CdZn3S3Se [P3m1]; PET-OMat-S (machine-learned potential); shear modulus (VRH average) 26.82 GPa; E_VRH 70.03 GPa; elastic constant C11 95.97 GPa; elastic constant C12 44.44 GPa; elastic constant C13 35.73 GPa; elastic constant C33 117.3 GPa
paraelectric LiNbO3 [R-3c]; GLLB-SC (remark: doubtful); effective mass of electrons 0.78 mₑ
CrAgTe2 [R3m]; SevenNet-l3i5 (machine-learned potential); volume 27 Å^3/atom
Zn3CdMg2O6 [Cm], -1.5% uniaxial strain along [001]; HSE06@PBE; calculated minimum direct band gap 2.826 eV
BiNaS2 [R-3m], +2% uniaxial strain along [11-20]; DFT (PBEsol); elastic strain energy 2.060 meV atom⁻¹; uniaxial stress (+ tensile, − compressive) 1.435 GPa
Sr2SnS4 [Ama2]; PET-MAD-S 1.6 (machine-learned potential); ΔHf -1.7 eV atom⁻¹
Sc2InAlO6 [R3]; WC; directional harmonic mean hole mass ⟨1/mh*⟩⁻¹ 1.605 mₑ
Cu3Au-type Ni3Pt, on the lattice of MnNi3; SCAN; net spin moment 0.7 Bohr magnetons per atom [expt.: unstrained Ni3Pt (Cu3Au type, Pm-3m): saturation moment per atom = 0.415 μB (0 K, ordered state)]
Sc2SnSe4, sheet; r2SCAN meta-GGA (remark: doubtful); IP 6.2 eV
delta-TaN [Fm-3m]; DFT (PBEsol); density of states within about 0.2 eV of the Fermi energy 0.410 states/eV per atom
rock-salt ZrC [Fm-3m]; DFT (PBEsol); ρ_calc 6.738 g/cm^3; average distance from each atom to its closest neighbor 2.334 angstrom; cell length a 4.669 angstrom; ⟨dNN⟩ (Zr site, 6-fold coordination) 2.334 angstrom [expt.: density = 6.7 g/cm³ (theoretical density), a = 4.685 Å]
Pt3Pd3FeMn [Amm2], on the lattice of MnFePd3Ni3; optB88-vdW; net spin moment 1.0 Bohr magnetons per atom
Ga2NbTi [Pmmm], -2.25% biaxial strain in the (001) plane, other dimensions held; DFT-LDA; lowest ω_opt(Γ) (< 0 if imaginary) 108.8 cm⁻¹
AlB2 [P6/mmm]; r2SCAN meta-GGA; volume 8 Å^3/atom
Cu3Co3Sb2 [P-4m2]; BLYP; calculated energy band gap 0.0 eV
2H-SiC [P63mc], +2.4% biaxial strain in the (10-10) plane; PET-MAD-S 1.6 (machine-learned potential); lowest ω_opt(Γ) (< 0 if imaginary) 261.5 cm⁻¹